First-principles data

Q: What does r2SCAN with semicore states give for an O atom (bonded to 1 Ga and 2 Zn at 1.82 to 1.96 Å) (the higher in coupling of 2 such) in amorphous Ga-Zn oxide (Ga:Zn = 1:5) (defect-free, quenched sample 7) (remark: such values missed their lab check; a learned potential made the glass)?
A: The ¹⁷O quadrupolar coupling constant C_Q is 5.25 MHz.

Q: What does r2SCAN give for a Ga atom (bonded to 5 O; 2.46 Å from the defect) at interstitial H (charge +1; as a hydroxyl; nearest metals Ga at 2.3 Å, Ga at 2.5 Å, Ga at 2.5 Å, Ga at 2.7 Å and Zn at 2.8 Å) in amorphous Ga-Zn oxide (Ga:Zn = 2:1) (remark: such values missed their lab check; a learned potential made the glass; includes a lasting rearrangement of the glass)?
A: The NQCC C_Q for Ga-71 is 14.0 MHz and the asymmetry parameter η of the electric field gradient tensor is 0.59.

Task: estimate the LAK on r2SCAN geometries result for an O atom (bonded to 3 In at 2.07 to 2.15 Å) in a-In–Ga–Zn–O with cation ratio In:Ga:Zn = 10:1:1 (pristine, quenched model 7) (remark: such values missed their lab check; a learned potential made the glass).
Answer: ¹⁷O quadrupolar coupling constant C_Q 5.07 MHz

Task: estimate the DD-PBE0 on HSE06 geometries result for chlorine in an interstitial position (Cl_i) in Si (charge 0, spin 1/2, about C2 symmetry, nucleus: Si with 4 Si at 2.35 to 2.36 Å, 3.25 Å from the atom with the most spin, mean of 2 alike) (remark: the cell is far too small for this state; sensitive to the k-mesh; the isotropic part lacks core polarization).
Answer: isotropic part of the ²⁹Si hyperfine tensor -15.9 MHz and A_dip(²⁹Si) (A∥ = A_iso + 2A_dip) 0.34 MHz